Computed values

Within r2SCAN meta-GGA, L21 Fe₂TaAl is found to have an electron–phonon contribution to dE_g/dT near 300 K (r2SCAN phonons, no thermal expansion) of -0.191 meV/K.
wurtzite ZnS in #186 was studied in r2SCAN meta-GGA, where its electron–phonon contribution to dE_g/dT near 300 K (r2SCAN phonons, no thermal expansion) equals -0.461 meV/K.
Within r2SCAN meta-GGA, LiMgInTe₃ in #9 is found to have an electron–phonon contribution to dE_g/dT near 300 K (r2SCAN phonons, no thermal expansion) of -0.811 meV/K.